- Rh6FeCuGa8 (space group I4/mmm): DFT (PBEsol) average volume per atom 13 Å³/atom
- Zn4HgTe5 (space group #160), [0001] axis strained uniaxially by +1%: Stillinger-Weber (force field) average volume per atom 29 Å³/atom
- TiCu2S2Te (space group #44): MACE-MPA-0 (machine-learned potential) average volume per atom 22 Å³/atom
- Be3Cd4S6Se (space group #160): DFT (PBEsol) average volume per atom 20 Å³/atom